DFT results

| compound | case | method | remark | d(Al_ads–Ir_surf), shortest [Å] | d(Cl_ads–Ir_surf), shortest [Å] | longest intra-adsorbate Al-Cl bond length [Å] |
|---|---|---|---|---|---|---|
| AlCl₃ on Al/Ir-terminated IrAl(110) in the presence of preadsorbed iridium (15.6 × 10¹⁴ atoms/cm²) | 1.02 nm² cell | rev-vdW-DF2 | an adsorbed state may be short-lived | 2.45 | 2.46 | 2.30 |